First-principles data

At the HSE06 level, an O vacancy near the monoclinic-HfO₂(001)/amorphous-SiO₂ interface (2.2 Å into the amorphous SiO2 from interface 1, total charge 0, reaction: among the atoms of Si-Si + a free H atom, a step that breaks Si-Si and Si-O and forms Si-H) (remark: one path at one site in one model; a more direct path may be much lower; not checked against measurements) shows an energy of the transition state relative to the neutral site alone and a free H atom of 0.11 eV.
At the RPBE level, a non-defective Si–O linkage near the a-SiO₂/a-InGaZnO₄ heterointerface (model 2) (2.1 Å into the amorphous SiO2 from interface 1, total charge 0, reaction: Si-O + a free H atom → Si• + H-O) (remark: one path at one site in one model; an end point may not be fully relaxed; a higher saddle may be missing; more than one step, with one saddle converged; not checked against measurements) shows an energy of the transition state relative to the neutral site alone and a free H atom of 1.00 eV.